[DFT (r2SCAN)] full-Heusler Co2MnGe: bulk modulus K = 212 GPa